{"compound": "La5Al2Ge2", "space_group": "Cmce, orthorhombic", "method": "DFT-r2SCAN", "La-5d N(E_F) per eV per La atom": 0.44, "La-4f N(E_F) per eV per La atom": 0.062, "Al-3p N(E_F) per eV per Al atom": 0.57, "Ge-4s N(E_F) per eV per Ge atom": 0.005, "Ge-4p N(E_F) per eV per Ge atom": 0.31}